Calculated properties

ditantalum boride (No. 140), temperature: 1600
functional: PET-MAD, by classical dynamics
mean linear thermal expansion from 300 K to 1600 K in dynamics under a universal potential: 6.4 10⁻⁶/K

ordered Hf0.5Ti0.5N (No. 166), temperature: 1600
functional: PET-MAD, by classical dynamics
mean linear thermal expansion from 300 K to 1600 K in dynamics under a universal potential: 9.3 10⁻⁶/K

perovskite CaNbO3, temperature: 1600
functional: PET-MAD, by classical dynamics
mean linear thermal expansion from 300 K to 1600 K in dynamics under a universal potential: 12.5 10⁻⁶/K

Sc6CN2 (No. 12), temperature: 1600
functional: PET-MAD, by classical dynamics
mean linear thermal expansion from 300 K to 1600 K in dynamics under a universal potential: 11.4 10⁻⁶/K